Simulation summary

Crystal & Symmetry & System & Functional & Remark & Result \\
\hline
AgCuZnSiSe4 & I-4 & +1% biaxial strain in the (100) plane & DFT (PBEsol) & - & E_strain 0.952 meV atom⁻¹; average in-plane stress (σxx + σyy)/2 (tensile > 0) 0.686 GPa \\
hexagonal Au1 C2 In1 Ti4 & P-6m2 & - & BEEF-vdW & doubtful: the average over energy may be far from the value at the Fermi level itself, and can even change the other way & D(E) averaged from about 0.2 eV below to about 0.2 eV above EF 0.717 states/eV per atom \\
tetragonal ordered Cd0.5Hg0.5Se & P4/mmm & - & DFT (PBEsol) & - & D(E) averaged from about 0.4 eV below to about 0.4 eV above EF 0.318 states/eV per atom; maximum phonon frequency at Γ (simulation cell) 165.7 cm^-1 \\
trigonal Al1 Ga2 N2 P1 & P3m1 & - & r2SCAN meta-GGA & - & D(E) averaged from about 0.4 eV below to about 0.4 eV above EF 0.051 states/eV per atom \\
trigonal ordered Sn1.25Si0.75Pb & P3m1 & - & r2SCAN meta-GGA & - & density 6.304 g cm⁻³; average nearest-neighbor distance ⟨dNN⟩ 2.718 Å; length of lattice vector a 4.510 Å; c-axis lattice parameter 22.53 Å; average of the 4 shortest interatomic distances from the Pb site 2.824 Å \\
tetragonal Al2 Ca1 Se4 & I422 & - & PET-OMat-S+D3(BJ) (machine-learned potential) & - & atomic volume 24.3 Å3/atom \\
CdHg3Te4 & R3m & at 1.5 GPa & Stillinger-Weber (force field) & - & lowest optical phonon frequency at Γ (imaginary shown as negative) 27.25 cm^-1 \\
AlB2-type magnesium diboride & - & sheared by +3% between the [1-100] and [11-20] axes & CHGNet 0.3.0 (machine-learned potential) & - & lowest optical phonon frequency at Γ (imaginary shown as negative) 144.2 cm^-1 \\